Relaxed structures from a DFT study of In on Pt's site at the 1/2⟨110⟩ edge dislocation in Pt (Fm-3m)

They can include metastable forms and reference structures, such as a clean host or a free molecule. Learned potentials proposed many of the starting structures, and made any amorphous part.

The defect in the dipole's cell (InPt743), relaxed in PBEsol with the first 498 atoms held:
744
Lattice="43.3988 0 0 0.072 27.0599 2.4003 0 0 9.6012" pbc="T T T"
Pt 17.412 1.173 0.75
Pt 43.316 1.232 0.742
Pt 14.518 1.335 0.722
Pt 2.809 1.381 0.715
Pt 5.726 1.518 0.681
Pt 11.602 1.488 0.688
Pt 8.665 1.58 0.66
Pt 23.445 7.534 0.747
Pt 37.28 7.6 0.739
Pt 20.682 7.667 0.737
Pt 40.041 7.738 0.734
Pt 17.937 7.819 0.743
Pt 42.781 7.883 0.747
Pt 34.682 0.78 0.806
Pt 37.563 0.927 0.787
Pt 40.439 1.08 0.767
Pt 26.212 7.436 0.76
Pt 28.977 7.391 0.767
Pt 31.743 7.41 0.764
Pt 34.511 7.485 0.752
Pt 2.082 8.025 0.79
Pt 15.229 7.973 0.779
Pt 12.57 8.113 0.848
Pt 4.732 8.146 0.865
Pt 9.952 8.165 0.94
Pt 7.347 8.165 0.953
Pt 4.16 3.632 1.438
Pt 13.181 3.594 1.448
Pt 7.147 3.736 1.368
Pt 10.206 3.72 1.379
Pt 38.896 3.206 1.547
Pt 18.976 3.287 1.53
Pt 16.093 3.446 1.497
Pt 41.762 3.354 1.523
Pt 1.244 3.5 1.489
Pt 30.361 2.869 1.604
Pt 33.193 2.94 1.588
Pt 24.699 2.99 1.579
Pt 21.845 3.13 1.555
Pt 36.039 3.062 1.568
Pt 33.1 9.714 1.558
Pt 35.837 9.81 1.553
Pt 38.565 9.943 1.554
Pt 19.439 10.027 1.564
Pt 41.279 10.098 1.567
Pt 16.738 10.197 1.588
Pt 0.58 10.257 1.594
Pt 3.273 10.402 1.622
Pt 14.047 10.358 1.616
Pt 5.969 10.489 1.647
Pt 11.354 10.469 1.641
Pt 38.444 16.843 1.582
Pt 41.15 17.002 1.604
Pt 0.471 17.15 1.611
Pt 14.154 17.236 1.605
Pt 3.203 17.269 1.608
Pt 5.941 17.346 1.603
Pt 11.42 17.329 1.602
Pt 8.681 17.368 1.6
Pt 8.66 10.507 1.666
Pt 8.688 5.866 1.974
Pt 5.533 5.843 2.118
Pt 2.531 5.758 2.249
Pt 11.842 5.82 2.151
Pt 20.533 5.422 2.327
Pt 37.377 5.354 2.34
Pt 40.203 5.492 2.32
Pt 17.694 5.571 2.301
Pt 43.044 5.632 2.295
Pt 14.817 5.712 2.26
Pt 4.418 26.31 2.348
Pt 28.963 5.125 2.381
Pt 31.757 5.147 2.376
Pt 26.166 5.177 2.37
Pt 34.561 5.232 2.36
Pt 23.356 5.284 2.35
Pt 37.163 12.164 2.366
Pt 39.872 12.318 2.374
Pt 42.578 12.48 2.388
Pt 1.885 12.632 2.4
Pt 15.444 12.582 2.395
Pt 4.597 12.744 2.408
Pt 12.735 12.714 2.404
Pt 7.311 12.796 2.412
Pt 10.022 12.786 2.411
Pt 39.657 19.212 2.425
Pt 42.407 19.356 2.429
Pt 1.774 19.486 2.419
Pt 4.543 19.587 2.405
Pt 7.31 19.64 2.396
Pt 10.076 19.632 2.397
Pt 12.842 19.562 2.407
Pt 36.299 25.715 2.437
Pt 39.183 25.865 2.411
Pt 42.058 26.018 2.387
Pt 15.921 26.121 2.374
Pt 1.537 26.17 2.368
Pt 13.036 26.275 2.353
Pt 1.36 1.307 3.129
Pt 15.967 1.255 3.136
Pt 13.063 1.415 3.107
Pt 4.264 1.453 3.1
Pt 10.136 1.548 3.07
Pt 7.193 1.566 3.065
Pt 35.895 7.538 3.145
Pt 22.062 7.597 3.141
Pt 19.306 7.742 3.137
Pt 38.662 7.667 3.135
Pt 41.415 7.81 3.138
Pt 33.243 0.714 3.218
Pt 36.123 0.852 3.197
Pt 39.002 1.004 3.178
Pt 18.854 1.091 3.163
Pt 41.877 1.156 3.155
Pt 27.594 7.406 3.165
Pt 30.36 7.392 3.167
Pt 33.126 7.441 3.159
Pt 24.828 7.48 3.154
Pt 16.577 7.897 3.157
Pt 0.738 7.955 3.165
Pt 13.893 8.047 3.209
Pt 3.413 8.092 3.224
Pt 38.496 14.54 3.175
Pt 41.202 14.703 3.189
Pt 0.512 14.858 3.198
Pt 14.113 14.948 3.196
Pt 3.228 14.984 3.2
Pt 11.395 15.045 3.199
Pt 5.949 15.063 3.201
Pt 8.673 15.086 3.201
Pt 40.861 21.53 3.245
Pt 0.288 21.669 3.225
Pt 3.105 21.793 3.205
Pt 14.31 21.76 3.21
Pt 5.91 21.883 3.187
Pt 8.705 21.911 3.182
Pt 11.502 21.864 3.191
Pt 6.042 8.174 3.312
Pt 11.258 8.158 3.294
Pt 38.017 21.391 3.272
Pt 8.649 8.152 3.365
Pt 5.642 3.694 3.805
Pt 8.679 3.743 3.753
Pt 11.704 3.664 3.817
Pt 20.412 3.208 3.944
Pt 40.328 3.28 3.936
Pt 17.537 3.367 3.915
Pt 43.2 3.428 3.908
Pt 14.642 3.522 3.876
Pt 2.696 3.568 3.866
Pt 28.95 2.867 4.005
Pt 31.775 2.895 3.998
Pt 34.614 2.997 3.978
Pt 23.274 3.057 3.967
Pt 37.467 3.132 3.958
Pt 34.469 9.757 3.956
Pt 37.202 9.873 3.952
Pt 39.924 10.019 3.959
Pt 18.087 10.111 3.975
Pt 42.631 10.178 3.98
Pt 1.927 10.334 4.009
Pt 15.392 10.281 4.002
Pt 12.701 10.422 4.028
Pt 4.62 10.455 4.034
Pt 39.795 16.923 3.995
Pt 42.508 17.078 4.01
Pt 1.836 17.214 4.011
Pt 4.572 17.314 4.006
Pt 12.788 17.289 4.004
Pt 7.311 17.365 4.002
Pt 10.051 17.356 4.001
Pt 39.298 23.667 4.043
Pt 42.165 23.816 4.018
Pt 15.818 23.917 4.005
Pt 1.624 23.961 3.997
Pt 4.471 24.086 3.977
Pt 12.964 24.055 3.982
Pt 7.304 24.162 3.959
Pt 10.127 24.151 3.961
Pt 7.317 10.505 4.061
Pt 10.005 10.495 4.056
Pt 7.119 5.864 4.41
Pt 10.266 5.852 4.442
Pt 4.008 5.808 4.603
Pt 13.348 5.773 4.622
Pt 21.946 5.351 4.739
Pt 38.789 5.422 4.731
Pt 19.116 5.496 4.715
Pt 16.263 5.643 4.684
Pt 41.62 5.563 4.709
Pt 1.079 5.698 4.677
Pt 11.596 26.341 4.74
Pt 5.856 26.368 4.736
Pt 8.725 26.417 4.723
Pt 27.565 5.142 4.778
Pt 30.359 5.126 4.781
Pt 24.762 5.225 4.761
Pt 33.158 5.183 4.77
Pt 35.968 5.289 4.751
Pt 35.806 12.097 4.764
Pt 38.518 12.239 4.769
Pt 41.225 12.399 4.781
Pt 16.796 12.501 4.79
Pt 0.532 12.559 4.795
Pt 3.24 12.694 4.805
Pt 14.09 12.654 4.8
Pt 5.954 12.777 4.811
Pt 8.666 12.799 4.812
Pt 11.379 12.758 4.808
Pt 38.292 19.139 4.814
Pt 41.029 19.284 4.829
Pt 0.39 19.424 4.825
Pt 3.159 19.541 4.813
Pt 14.225 19.51 4.814
Pt 5.927 19.62 4.8
Pt 8.693 19.644 4.795
Pt 11.458 19.604 4.801
Pt 37.743 25.79 4.824
Pt 40.621 25.941 4.799
Pt 17.364 26.039 4.785
Pt 0.098 26.094 4.778
Pt 2.978 26.243 4.759
Pt 14.478 26.2 4.764
Pt 43.316 1.232 5.543
Pt 14.518 1.335 5.522
Pt 2.809 1.381 5.516
Pt 5.725 1.518 5.482
Pt 11.602 1.488 5.488
Pt 8.665 1.58 5.461
Pt 23.445 7.534 5.547
Pt 37.28 7.6 5.54
Pt 20.682 7.667 5.538
Pt 40.041 7.738 5.535
Pt 17.937 7.819 5.544
Pt 42.781 7.883 5.548
Pt 34.682 0.78 5.607
Pt 37.563 0.927 5.588
Pt 40.439 1.08 5.568
Pt 17.412 1.173 5.55
Pt 26.212 7.436 5.561
Pt 28.977 7.391 5.568
Pt 31.743 7.41 5.564
Pt 34.511 7.485 5.552
Pt 2.082 8.025 5.591
Pt 15.229 7.973 5.579
Pt 12.57 8.113 5.649
Pt 37.144 14.462 5.569
Pt 39.849 14.621 5.582
Pt 42.556 14.782 5.594
Pt 1.869 14.926 5.6
Pt 15.47 14.881 5.594
Pt 4.588 15.03 5.601
Pt 12.755 15.003 5.598
Pt 7.311 15.082 5.602
Pt 10.034 15.073 5.6
Pt 42.275 21.6 5.635
Pt 1.698 21.734 5.615
Pt 4.509 21.844 5.595
Pt 12.904 21.818 5.6
Pt 7.308 21.906 5.583
Pt 10.102 21.896 5.585
Pt 4.732 8.146 5.665
Pt 9.952 8.165 5.741
Pt 39.442 21.459 5.657
Pt 7.347 8.165 5.753
Pt 4.16 3.632 6.238
Pt 13.181 3.594 6.249
Pt 7.147 3.735 6.168
Pt 10.206 3.72 6.18
Pt 38.896 3.205 6.348
Pt 18.976 3.287 6.331
Pt 16.093 3.446 6.298
Pt 41.762 3.354 6.324
Pt 1.244 3.5 6.29
Pt 30.361 2.869 6.405
Pt 33.193 2.94 6.389
Pt 24.699 2.99 6.379
Pt 21.845 3.13 6.356
Pt 36.039 3.062 6.368
Pt 33.1 9.714 6.358
Pt 35.837 9.81 6.354
Pt 38.565 9.943 6.354
Pt 19.439 10.027 6.365
Pt 41.279 10.098 6.368
Pt 16.738 10.197 6.388
Pt 0.58 10.257 6.395
Pt 3.273 10.402 6.422
Pt 14.048 10.358 6.416
Pt 5.969 10.489 6.448
Pt 11.354 10.469 6.441
Pt 38.444 16.843 6.382
Pt 41.15 17.002 6.404
Pt 0.471 17.15 6.412
Pt 14.154 17.236 6.406
Pt 3.203 17.269 6.409
Pt 5.941 17.346 6.404
Pt 11.42 17.329 6.403
Pt 8.681 17.368 6.401
Pt 40.733 23.742 6.43
Pt 0.196 23.89 6.408
Pt 3.049 24.027 6.387
Pt 14.389 23.989 6.393
Pt 5.89 24.133 6.367
Pt 11.543 24.111 6.371
Pt 8.715 24.169 6.358
Pt 8.66 10.507 6.466
Pt 37.859 23.594 6.459
Pt 8.688 5.866 6.775
Pt 5.533 5.843 6.918
Pt 2.531 5.758 7.05
Pt 11.842 5.82 6.951
Pt 20.533 5.422 7.128
Pt 37.377 5.354 7.141
Pt 40.203 5.492 7.121
Pt 17.694 5.571 7.102
Pt 43.044 5.632 7.095
Pt 14.817 5.712 7.061
Pt 4.418 26.31 7.148
Pt 7.292 26.408 7.126
Pt 10.159 26.393 7.129
Pt 28.963 5.125 7.181
Pt 31.757 5.147 7.177
Pt 26.166 5.177 7.171
Pt 34.561 5.232 7.161
Pt 23.356 5.284 7.151
Pt 37.163 12.164 7.166
Pt 39.872 12.318 7.175
Pt 42.578 12.48 7.188
Pt 1.885 12.632 7.2
Pt 15.444 12.582 7.196
Pt 4.597 12.744 7.208
Pt 12.735 12.714 7.205
Pt 7.311 12.796 7.213
Pt 10.022 12.786 7.211
Pt 39.657 19.212 7.225
Pt 42.407 19.356 7.229
Pt 1.774 19.486 7.22
Pt 4.543 19.587 7.206
Pt 7.31 19.64 7.197
Pt 10.076 19.632 7.197
Pt 12.842 19.562 7.208
Pt 36.299 25.715 7.237
Pt 39.183 25.865 7.211
Pt 42.058 26.018 7.188
Pt 15.921 26.121 7.175
Pt 1.537 26.17 7.169
Pt 13.036 26.275 7.153
Pt 1.36 1.307 7.93
Pt 15.967 1.255 7.937
Pt 13.063 1.415 7.907
Pt 4.264 1.453 7.901
Pt 10.136 1.548 7.87
Pt 7.193 1.566 7.866
Pt 35.895 7.538 7.946
Pt 22.062 7.597 7.942
Pt 19.306 7.742 7.938
Pt 38.662 7.667 7.936
Pt 41.415 7.81 7.938
Pt 33.243 0.714 8.018
Pt 36.123 0.852 7.997
Pt 39.002 1.004 7.978
Pt 18.854 1.091 7.963
Pt 41.877 1.156 7.956
Pt 27.594 7.406 7.965
Pt 30.36 7.392 7.967
Pt 33.126 7.441 7.959
Pt 24.828 7.48 7.954
Pt 16.577 7.897 7.957
Pt 0.738 7.955 7.966
Pt 13.893 8.047 8.01
Pt 3.413 8.092 8.025
Pt 38.496 14.54 7.975
Pt 41.202 14.703 7.989
Pt 0.512 14.858 7.998
Pt 14.113 14.948 7.997
Pt 3.228 14.984 8.001
Pt 11.395 15.045 7.999
Pt 5.949 15.063 8.002
Pt 8.673 15.086 8.002
Pt 40.861 21.53 8.046
Pt 0.288 21.669 8.025
Pt 3.105 21.793 8.005
Pt 14.31 21.76 8.011
Pt 5.91 21.883 7.988
Pt 8.705 21.911 7.982
Pt 11.502 21.864 7.991
Pt 6.042 8.174 8.112
Pt 11.258 8.158 8.095
Pt 38.017 21.391 8.072
Pt 8.649 8.152 8.166
Pt 5.642 3.694 8.605
Pt 8.679 3.743 8.554
Pt 11.704 3.664 8.617
Pt 20.412 3.208 8.744
Pt 40.328 3.28 8.737
Pt 17.537 3.367 8.716
Pt 43.2 3.428 8.709
Pt 14.642 3.523 8.676
Pt 2.696 3.568 8.667
Pt 28.95 2.867 8.806
Pt 31.775 2.895 8.799
Pt 34.614 2.997 8.779
Pt 23.274 3.057 8.768
Pt 37.467 3.132 8.758
Pt 34.469 9.757 8.756
Pt 37.202 9.873 8.753
Pt 39.924 10.019 8.759
Pt 18.087 10.111 8.775
Pt 42.631 10.178 8.78
Pt 1.927 10.334 8.809
Pt 15.392 10.281 8.803
Pt 12.701 10.422 8.828
Pt 4.62 10.455 8.834
Pt 39.795 16.923 8.795
Pt 42.508 17.078 8.81
Pt 1.836 17.214 8.811
Pt 4.572 17.314 8.806
Pt 12.788 17.289 8.805
Pt 7.311 17.365 8.802
Pt 10.051 17.356 8.802
Pt 39.298 23.667 8.844
Pt 42.165 23.816 8.819
Pt 15.818 23.917 8.805
Pt 1.624 23.961 8.798
Pt 4.471 24.086 8.777
Pt 12.964 24.055 8.782
Pt 7.304 24.162 8.76
Pt 10.127 24.151 8.762
Pt 7.317 10.505 8.862
Pt 10.005 10.495 8.857
Pt 7.119 5.864 9.211
Pt 10.266 5.852 9.242
Pt 4.008 5.808 9.403
Pt 13.348 5.773 9.423
Pt 21.946 5.351 9.539
Pt 38.789 5.422 9.531
Pt 19.116 5.496 9.516
Pt 16.263 5.643 9.485
Pt 41.62 5.563 9.51
Pt 1.079 5.698 9.477
Pt 11.596 26.341 9.541
Pt 5.856 26.368 9.536
Pt 8.725 26.417 9.523
Pt 27.565 5.142 9.578
Pt 30.359 5.126 9.581
Pt 24.762 5.225 9.562
Pt 33.158 5.183 9.57
Pt 35.968 5.289 9.551
Pt 35.806 12.097 9.564
Pt 38.518 12.239 9.57
Pt 41.225 12.399 9.581
Pt 16.796 12.501 9.59
Pt 0.532 12.559 9.595
Pt 3.24 12.694 9.605
Pt 14.09 12.654 9.601
Pt 5.954 12.777 9.611
Pt 8.666 12.799 9.613
Pt 11.379 12.758 9.609
Pt 38.292 19.139 9.614
Pt 41.029 19.284 9.63
Pt 0.39 19.424 9.626
Pt 3.159 19.541 9.613
Pt 14.225 19.51 9.614
Pt 5.927 19.62 9.6
Pt 8.693 19.644 9.596
Pt 11.458 19.604 9.602
Pt 37.743 25.79 9.624
Pt 40.621 25.941 9.599
Pt 17.364 26.039 9.586
Pt 0.098 26.094 9.578
Pt 2.978 26.243 9.559
Pt 14.478 26.2 9.565
Pt 37.144 14.462 10.369
Pt 39.849 14.621 10.383
Pt 42.556 14.782 10.395
Pt 1.869 14.926 10.4
Pt 15.47 14.881 10.395
Pt 4.588 15.03 10.401
Pt 12.755 15.003 10.398
Pt 7.311 15.082 10.402
Pt 10.034 15.073 10.401
Pt 42.275 21.6 10.436
Pt 1.698 21.734 10.415
Pt 4.509 21.844 10.396
Pt 12.904 21.818 10.4
Pt 7.308 21.906 10.383
Pt 10.102 21.896 10.385
Pt 39.443 21.459 10.458
Pt 40.733 23.742 11.23
Pt 0.196 23.89 11.208
Pt 3.049 24.027 11.188
Pt 14.389 23.989 11.194
Pt 5.89 24.133 11.167
Pt 11.543 24.111 11.171
Pt 8.715 24.169 11.158
Pt 37.859 23.594 11.26
Pt 7.292 26.408 11.927
Pt 10.159 26.393 11.93
Pt 28.939 0.629 0.839
Pt 26.064 0.703 0.822
Pt 31.814 0.668 0.831
Pt 23.185 0.843 0.795
Pt 20.3 1.006 0.774
Pt 27.664 16.548 1.496
Pt 30.351 16.525 1.497
Pt 24.964 16.616 1.524
Pt 33.052 16.569 1.524
Pt 27.535 2.89 1.601
Pt 27.622 9.681 1.562
Pt 30.361 9.667 1.562
Pt 24.886 9.753 1.558
Pt 22.155 9.868 1.556
Pt 35.749 16.686 1.552
Pt 22.271 16.753 1.554
Pt 19.576 16.932 1.583
Pt 16.872 17.099 1.6
Pt 29.013 18.882 2.179
Pt 31.639 18.855 2.247
In 26.377 18.953 2.227
Pt 34.264 18.929 2.335
Pt 23.742 18.982 2.34
Pt 26.279 11.999 2.363
Pt 29 11.95 2.361
Pt 31.723 11.967 2.36
Pt 34.446 12.041 2.362
Pt 23.561 12.092 2.365
Pt 20.851 12.239 2.368
Pt 18.146 12.414 2.382
Pt 21.057 19.147 2.403
Pt 36.933 19.065 2.396
Pt 18.345 19.308 2.423
Pt 15.604 19.45 2.419
Pt 21.701 25.786 2.425
Pt 18.809 25.956 2.397
Pt 27.533 25.505 2.493
Pt 30.492 25.491 2.507
Pt 24.61 25.623 2.453
Pt 33.405 25.573 2.47
Pt 30.36 14.24 3.146
Pt 27.648 14.26 3.149
Pt 30.378 0.634 3.24
Pt 27.501 0.65 3.232
Pt 24.623 0.768 3.209
Pt 21.741 0.924 3.187
Pt 24.938 14.332 3.156
Pt 33.075 14.284 3.152
Pt 35.789 14.39 3.163
Pt 22.229 14.458 3.162
Pt 19.525 14.629 3.175
Pt 16.823 14.802 3.189
Pt 17.13 21.63 3.236
Pt 22.87 21.329 3.305
Pt 35.128 21.264 3.32
Pt 19.971 21.478 3.262
Pt 32.12 21.185 3.456
Pt 25.927 21.27 3.514
Pt 28.998 21.178 3.589
Pt 29.009 16.538 3.89
Pt 31.704 16.541 3.91
Pt 26.315 16.579 3.914
Pt 34.401 16.622 3.939
Pt 23.617 16.681 3.941
Pt 26.119 2.931 3.991
Pt 26.253 9.711 3.959
Pt 28.991 9.668 3.962
Pt 31.731 9.685 3.96
Pt 23.519 9.807 3.956
Pt 20.795 9.945 3.958
Pt 20.924 16.845 3.97
Pt 37.095 16.763 3.968
Pt 18.226 17.021 3.994
Pt 15.514 17.173 4.005
Pt 18.689 23.762 4.031
Pt 33.507 23.391 4.134
Pt 24.471 23.46 4.115
Pt 36.417 23.52 4.078
Pt 21.572 23.595 4.064
Pt 30.535 23.313 4.208
Pt 27.508 23.357 4.199
Pt 27.706 18.877 4.616
Pt 30.319 18.868 4.597
Pt 25.069 18.932 4.708
Pt 32.94 18.879 4.692
Pt 24.919 12.037 4.764
Pt 27.639 11.967 4.762
Pt 30.361 11.954 4.76
Pt 33.085 11.999 4.761
Pt 22.204 12.162 4.766
Pt 19.498 12.327 4.774
Pt 35.593 18.994 4.771
Pt 22.418 19.068 4.768
Pt 19.717 19.23 4.817
Pt 16.98 19.383 4.825
Pt 23.139 25.71 4.843
Pt 20.25 25.873 4.812
Pt 29.018 25.483 4.905
Pt 31.952 25.518 4.893
Pt 26.058 25.556 4.873
Pt 34.857 25.641 4.853
Pt 29.004 14.24 5.547
Pt 31.717 14.256 5.548
Pt 28.935 0.624 5.638
Pt 26.062 0.701 5.621
Pt 31.811 0.665 5.632
Pt 23.184 0.844 5.598
Pt 20.298 1.009 5.577
Pt 26.292 14.272 5.561
Pt 34.433 14.331 5.557
Pt 23.582 14.385 5.56
Pt 20.877 14.543 5.568
Pt 18.175 14.718 5.582
Pt 18.55 21.555 5.65
Pt 15.72 21.699 5.625
Pt 36.582 21.323 5.692
Pt 21.404 21.401 5.68
Pt 33.651 21.215 5.771
Pt 24.319 21.272 5.754
Pt 27.445 21.197 5.946
Pt 30.559 21.168 5.947
Pt 27.661 16.543 6.297
Pt 30.354 16.529 6.297
Pt 24.964 16.617 6.326
Pt 33.052 16.572 6.326
Pt 27.535 2.89 6.4
Pt 27.622 9.681 6.36
Pt 30.361 9.668 6.361
Pt 24.885 9.751 6.357
Pt 22.155 9.87 6.355
Pt 35.748 16.687 6.353
Pt 22.271 16.759 6.356
Pt 19.579 16.935 6.384
Pt 16.874 17.101 6.402
Pt 17.253 23.842 6.419
Pt 25.962 23.375 6.541
Pt 23.021 23.52 6.495
Pt 34.967 23.452 6.505
Pt 20.131 23.68 6.451
Pt 29.01 23.318 6.606
Pt 32.028 23.338 6.572
Pt 26.396 18.888 7.037
Pt 29.03 18.875 6.985
Pt 31.634 18.855 7.046
Pt 34.262 18.929 7.135
Pt 23.739 18.99 7.129
Pt 29 11.949 7.161
Pt 26.278 11.989 7.167
Pt 31.724 11.968 7.159
Pt 34.446 12.041 7.162
Pt 23.561 12.091 7.165
Pt 20.849 12.24 7.167
Pt 18.146 12.414 7.181
Pt 21.074 19.15 7.203
Pt 36.936 19.065 7.197
Pt 18.356 19.309 7.225
Pt 15.605 19.451 7.221
Pt 21.695 25.791 7.231
Pt 18.809 25.957 7.2
Pt 27.524 25.499 7.283
Pt 30.482 25.481 7.304
Pt 24.599 25.624 7.258
Pt 33.405 25.573 7.273
Pt 30.362 14.235 7.946
Pt 30.372 0.631 8.038
Pt 27.501 0.651 8.032
Pt 24.627 0.767 8.01
Pt 21.743 0.924 7.987
Pt 24.936 14.325 7.959
Pt 27.65 14.251 7.952
Pt 33.076 14.284 7.953
Pt 35.789 14.391 7.963
Pt 22.226 14.455 7.963
Pt 19.525 14.629 7.975
Pt 16.822 14.802 7.989
Pt 17.135 21.629 8.037
Pt 22.862 21.329 8.117
Pt 35.127 21.263 8.122
Pt 19.978 21.479 8.069
Pt 25.86 21.219 8.232
Pt 32.122 21.184 8.258
Pt 29.006 21.179 8.352
Pt 29.007 16.528 8.693
Pt 31.7 16.539 8.713
Pt 26.316 16.574 8.711
Pt 34.4 16.621 8.739
Pt 23.615 16.674 8.742
Pt 26.119 2.932 8.791
Pt 26.253 9.71 8.761
Pt 28.991 9.664 8.761
Pt 31.731 9.684 8.76
Pt 23.52 9.803 8.756
Pt 20.794 9.942 8.758
Pt 20.926 16.846 8.771
Pt 37.095 16.763 8.768
Pt 18.228 17.021 8.794
Pt 15.515 17.172 8.805
Pt 18.691 23.762 8.834
Pt 24.5 23.441 8.922
Pt 33.503 23.392 8.936
Pt 36.417 23.52 8.879
Pt 21.582 23.598 8.873
Pt 27.472 23.338 8.965
Pt 30.52 23.311 8.999
Pt 27.707 18.894 9.372
Pt 30.32 18.862 9.407
Pt 25.07 18.917 9.465
Pt 32.94 18.878 9.493
Pt 30.365 11.943 9.558
Pt 24.919 12.036 9.566
Pt 27.639 11.962 9.563
Pt 33.087 11.997 9.561
Pt 22.2 12.149 9.563
Pt 19.496 12.325 9.574
Pt 35.592 18.994 9.57
Pt 22.423 19.067 9.58
Pt 19.721 19.23 9.619
Pt 16.981 19.382 9.623
Pt 23.153 25.705 9.643
Pt 20.254 25.873 9.614
Pt 29.002 25.471 9.701
Pt 31.942 25.515 9.69
Pt 26.066 25.552 9.676
Pt 34.856 25.641 9.654
Pt 29.012 14.222 10.343
Pt 31.72 14.25 10.349
Pt 26.294 14.288 10.354
Pt 34.433 14.33 10.358
Pt 23.574 14.367 10.356
Pt 20.874 14.538 10.368
Pt 18.174 14.718 10.383
Pt 15.718 21.698 10.423
Pt 36.582 21.323 10.492
Pt 21.417 21.401 10.489
Pt 18.549 21.554 10.45
Pt 33.645 21.215 10.572
Pt 24.37 21.27 10.568
Pt 27.545 21.227 10.716
Pt 30.549 21.17 10.746
Pt 20.132 23.678 11.248
Pt 17.252 23.841 11.218
Pt 23.039 23.515 11.29
Pt 34.965 23.451 11.303
Pt 29.03 23.336 11.429
Pt 32.025 23.339 11.368
Pt 25.998 23.367 11.356
